r2SCAN meta-GGA gives an In atom (with a share of the trapped electrons; neighbours O at 2.05, 2.13 and 2.18 Å; nearest metal In at 2.80 Å; 4.16 Å from the defect) at an O vacancy holding one H (charge -1; as H on metal; the missing O was bonded to 2 In and 2 Ga; nearest metals Ga at 1.8 Å, Ga at 2.3 Å, In at 2.5 Å, Zn at 3.4 Å and In at 3.5 Å) in a-InGaZnO4 model prepared by cooling at 270 K/ps (remark: a learned potential made the glass; the structure isn't a minimum in HSE06; it may ionize in a larger cell; metals trap two of the electrons, and in HSE06 such forms are almost never as stable as charge +1; includes a lasting rearrangement of the glass) a defect-induced increase in the s-electron population of the atom's sphere of 0.20.